First-principles data

With DFT-LDA, we obtain for GeSiTi (No. 12) ((001) plane strained biaxially by +1.2%) a density of states within about 0.4 eV of the Fermi energy of 0.333 states/eV per atom, an energy relative to the unstrained structure of 3.395 meV per atom and a mean in-plane stress (negative in compression) of 3.016 GPa.